Simulation summary

a-SiO2 with a surface OH coverage of 4.1 per nm², reaction Ru(tmm)(CO)3 → Ru(tmm)(CO)2* + CO (Ru(tmm)(CO)3 = tricarbonyl(trimethylenemethane)ruthenium) at a full inhibitor layer of acetic acid (bound by AcOH + OH* → C2H3O2* + H2O; 3.4 per nm²), simulation cell cross-section 1.45 nm² by rev-vdW-DF2//r²SCAN+rVV10 (remark: not checked against measurements; one patch of a glass that a learned potential made; the slab has a lower form) -> energy of the adsorbed products relative to the separated reactants 1.07 eV, ΔE_r for non-interacting reactants going to non-interacting products 1.31 eV
ferroelectric orthorhombic HfO2, As substituting for O, site 4a, first shell 3 × Hf and 1 × O at 2.21 Å on average, μ_i = μ_i(elemental) by HSE (remark: an unsure finite-size correction; not checked against measurements) -> formation energy in the +5 charge state with the Fermi level at the valence band maximum -3.46 eV
InGaZnO4 in P2/m, complex of N substituting for O and N substituting for O, Ga and Zn ordered in rows, charge +3, spin 1/2, on the O site with 2 Ga and 2 Zn at a mean 1.99 Å and the O site with 1 Ga and 3 In at a mean 2.15 Å, about Cs symmetry, nucleus: N with 1 N at 1.18 Å and 1 In at 2.35 Å, part of the defect and with the most spin by PBEsol on HSE06 geometries -> ¹⁴N Fermi contact hyperfine constant 5.00 MHz, ¹⁴N anisotropic hyperfine constant b (A∥ = a + 2b) 23.7 MHz, C_Q(¹⁴N) 4.42 MHz, ∫(ρ↑ − ρ↓) dV over the atom's Voronoi cell 0.451 electrons
polar orthorhombic (Pca21) Hf0.5Zr0.5O2 with La on 6.25% of the cation sites and compensating vacancies on 1.56% of the O sites, (001) film at 0% biaxial strain, one quasi-random Hf15Zr15La2O63 cell, single domain, axis 1 the long one and 3 along the polarization as counted from fluorite by LDA (remark: not checked against measurements) -> piezoelectric charge constant d33,f of a clamped film, perpendicular to the film plane -4.70 pm/V